Simulation summary

Task: estimate the r²SCAN result for N incorporated on the O sublattice paired with the Ga vacancy in monoclinic gallium oxide (CN(Ga site) = 4 O at 1.84 Å on average, CN(O site) = 3 Ga at 1.87 Å on average, total moment 1 μ_B in the +1 charge state and 2 μ_B in the 0 charge state, using the metastable structure of the +1 charge state) (remark: it has rearranged away from the named sites; the same atoms are lower as another defect; one charge is never the lowest (negative U); one vibration describes it poorly; from an extrapolated curve; such values missed their lab check).
Answer: Huang–Rhys factor in charge state 0, starting from the geometry of charge state +1 76

Q: What does DD-r²SCAN give for C incorporated on the O sublattice in B1 magnesium oxide (total magnetic moment 1 μB for q = +3 and 2 μB for q = +2, metastable configuration at q = +3) (remark: it has rearranged away from the named sites; one charge is never the lowest (negative U); one vibration describes it poorly; such values missed their lab check)?
A: The Huang–Rhys factor in charge state +3, starting from the geometry of charge state +2 is 66, the effective phonon frequency ħΩ for charge state +3 in the +3/+2 configuration coordinate diagram is 25 meV, the Huang–Rhys factor in charge state +2, starting from the geometry of charge state +3 is 80, the effective phonon frequency ħΩ for charge state +2 in the +3/+2 configuration coordinate diagram is 30 meV and the 0 K emission peak width (FWHM) for capture of a CBM electron by the +3 charge state is 0.58 eV.